DFT results

According to PBEsol+D3(BJ), tetragonal LaAgF4 [P4/mmm] has an electron effective mass m* of 0.52 mₑ. According to DFT (PBEsol), rhombohedral LaSbO3 [R3m] has an electron effective mass m* of 0.79 mₑ. At the BLYP level, SrAlSiP3 [P21] shows an electron effective mass m* of 0.74 mₑ. According to MS-PBEl, tetragonal ordered Sc0.2Ga0.8N [I-4m2] has an electron effective mass m* of 0.19 mₑ. According to MS-PBEl, trigonal TlCdKCl6 [P312] has an electron effective mass m* of 1.13 mₑ. At the r2SCAN meta-GGA level, cubic Al2SrO4 [Fd-3m] shows an electron effective mass m* of 0.35 mₑ. According to DFT (PBEsol), Ga6NP4As [R3] has an electron effective mass m* of 0.07 mₑ. According to MGGAC, LiAgTe [Cmme] has an electron effective mass m* of 0.63 mₑ. At the r2SCAN meta-GGA level, rhombohedral Al2Ga3P3As2 [R3m] shows an electron effective mass m* of 0.36 mₑ. At the r²SCAN+D4 level, monoclinic AgNaO2 [C2/c] (remark: doubtful) shows an electron effective mass m* of 1.40 mₑ. According to r2SCAN meta-GGA, orthorhombic Y2Si2CN6 [Immm] (remark: doubtful) has an electron effective mass m* of 0.99 mₑ. At the DFT-LDA level, orthorhombic Cd3SeSTe [C2221] shows an electron effective mass m* of 0.05 mₑ. According to DFT (PBEsol), monoclinic AlGaK2O4 [P2/m] has an electron effective mass m* of 0.36 mₑ. According to r2SCAN meta-GGA, tetragonal AlGa2In3As6 [P-4m2] has an electron effective mass m* of 0.04 mₑ. According to vdW-DF2, Bi4Te4SeS [P2/m] has an electron effective mass m* of 0.09 mₑ. According to r²SCAN+rVV10, LiHfPtAl [F-43m] has an electron effective mass m* of 1.66 mₑ. According to r2SCAN meta-GGA, CsNaZn2P2 [P-3m1] has an electron effective mass m* of 0.44 mₑ. According to rVV10, trigonal Al2Mg2S2Se3 [P-3m1] has an electron effective mass m* of 0.18 mₑ. At the DFT (PBEsol) level, orthorhombic ordered KBr0.75Cl0.25 [Imm2] shows an electron effective mass m* of 0.47 mₑ. At the HLE16 level, tetragonal ScYSbAsO8 [I-4m2] shows an electron effective mass m* of 0.88 mₑ. At the HLE17 level, trigonal CdNaCsS2 [P3m1] shows an electron effective mass m* of 0.33 mₑ. According to r2SCAN meta-GGA, monoclinic InFrS2 [C2/c] has an electron effective mass m* of 0.31 mₑ. At the DFT (PBEsol) level, monoclinic Cd4CaSrSe6 [C2] shows an electron effective mass m* of 0.10 mₑ. At the PBEsol+D3(BJ) level, tetragonal Zn2MgSSe2 [I-4m2] shows an electron effective mass m* of 0.14 mₑ. At the rMGGAC level, Al2SSe2 [C2/m] shows an electron effective mass m* of 0.54 mₑ. According to rVV10, trigonal Sn4HfSe10 [P-3m1] (remark: doubtful: the gap is so narrow that the bands may be inverted) has an electron effective mass m* of 0.37 mₑ. According to BLYP, BaAg2SiTe3Se [Cm] (remark: doubtful: it relaxed to a cell whose proportions differ from the given one's by over 8%) has an electron effective mass m* of 0.13 mₑ. According to DFT (PBEsol), monoclinic AuNa4HCl2 [P2/m] has an electron effective mass m* of 0.28 mₑ. According to r²SCAN+D3(BJ)-ATM, Ca3Ta2O8 [C2/m] has an electron effective mass m* of 0.52 mₑ. According to vdW-DF, Sr5CaGeO8 [Immm] has an electron effective mass m* of 0.44 mₑ. At the MS1 level, tetragonal Ag2CaS2 [I4/mmm] shows an electron effective mass m* of 0.19 mₑ. According to DFT (PBEsol), cubic AuCaSrP [F-43m] has an electron effective mass m* of 0.13 mₑ.